harmonic transition-state theory on RPBE//rev-vdW-DF2 gives the reaction Al(CH3)2Cl* → Al(CH3)2* + Cl* on Al-terminated RuAl(100) precovered with 2.5 Me-amd per nm² (1.61 nm² cell, Me-amd: N,N'-dimethylacetamidinate) (remark: the saddle has no imaginary mode on a rigid slab; the layer rearranges into a higher form than its reference, and a lower one may exist; any barrier to entering the layer is left out; may be too fast, as any rise to the separated fragments isn't counted) a log10 of the reactive sticking coefficient at 300 °C, neglecting site blocking by the layer of -16.0.
PBEsol predicts that a lone Na ad-atom on Ir(100) (remark: the same calculation in r2SCAN+rVV10 missed its lab check on metal adatoms) has an adsorption energy relative to the free atom (negative = bound) of -3.052 eV.
LC-ωPBE-D3(BJ)/SMD//B3LYP-D4 predicts that the aqueous cleavage of the Zr-O bond of Zr(OH)3-OZr(OH)3 (a cluster model of ZrO2) by HF2⁻ (4 further explicit waters, etchant at 1 mol/L, a path on which the metal first binds the new group) (remark: this method missed its lab check; includes the metal's uptake of water; the metal may hold too few waters; forms with a further bridge, which can be much lower, were left out) has a free energy of the product complex with respect to the isolated reactants at 25 °C of -136.8 kJ mol⁻¹.
HSE06 on r2SCAN geometries gives an In atom (with a share of the trapped electrons; neighbours O at 2.15, 2.24, 2.25 and 2.37 Å; nearest metal Ga at 2.76 Å; 2.87 Å from the defect) at interstitial H (charge -1; as a hydroxyl; nearest metals Zn at 2.4 Å, In at 2.6 Å, In at 2.7 Å, Ga at 2.9 Å and Zn at 2.9 Å) in non-crystalline In–Ga–Zn oxide with [In]:[Ga]:[Zn] = 1:1:2 (remark: such values missed their lab check, which had only other elements; a learned potential made the glass; it may ionize in a larger cell; metals trap two of the electrons, and in HSE06 such forms are almost never as stable as charge +1; includes a lasting rearrangement of the glass; the sign means little, as η is near 1) a ¹¹⁵In C_Q of -234 MHz and a quadrupolar asymmetry of 0.83.
RPBE on rescaled r2SCAN geometries predicts that the bound He–vacancy pair, with the vacancy on the V site, in hexagonal VSi$_{2}$ (P6$_{2}$22) (remark: not checked against measurements) has a log10 of the vacancy concentration per host atom required to trap 50% of the He at 100 °C of -49.4, a log10 of the vacancy concentration per host atom required to trap 50% of the He at 400 °C of -27.3 and a log10 of the vacancy concentration per host atom required to trap 50% of the He at 800 °C of -17.0.
PBEsol on HSE06 geometries predicts that Mg on Ga's site next to Mg on Ga's site in β-Ga2O3 (C2/m) (charge +1, spin 3/2, on the Ga site with 6 O at a mean 2.00 Å and the Ga site with 6 O at a mean 2.00 Å, about C1 symmetry, nucleus: Mg with 6 O at 1.97 to 2.15 Å, part of the defect, 2.15 Å from the atom with the most spin) (remark: the isotropic part lacks core polarization) has an isotropic hyperfine constant a(²⁵Mg) of 1.12 MHz and an anisotropic ²⁵Mg hyperfine coupling constant b (A∥ = a + 2b) of 0.02 MHz.
DD-PBE0 on HSE06 geometries predicts that Pt on Si's site in zinc-blende SiGe (F-43m) (an ordered alloy, charge +1, spin 1/2, about C3v symmetry, nucleus: Si with 4 Ge at 2.39 to 2.41 Å, 4.02 Å from the atom with the most spin, mean of 3 alike) (remark: sensitive to the k-mesh; the isotropic part lacks core polarization) has a ²⁹Si isotropic hyperfine coupling constant of -23.6 MHz and a ²⁹Si dipolar hyperfine coupling T (A∥ = a$_{iso}$ + 2T) of -4.93 MHz.
r2SCAN+rVV10 predicts that a surface F atom (bonded to Al, and to Hf of the adsorbate; 0.2 Å below the adsorbate-free surface's top heavy atom; one of 2 alike) beside intact adsorbed Hf(NMe2)4 on AlN(0001), with three F for every four top Al atoms (coverage 1.00 per nm²) (remark: the slab has an unscreened polarization field; partly dissociated, with a bond stretched by over 18%; a bond of the surface opens) has a F-Al bond distance of 1.73 Å and a r(F_surf–Hf_ads) of 2.15 Å.